Simulation summary

Si(111) covered by 1 ML H (one per top Si atom), etch step (*Si)3SiBr + Br(g) → (*Si)2SiBr2 + *Si• (Br• breaking the Si-Si back bond), 1.15 nm² supercell / RPBE//r2SCAN+rVV10 (remark: not checked against measurements; without the halogen atom's spin-orbit coupling) / adsorption energy before reaction (negative if bound): -0.28 eV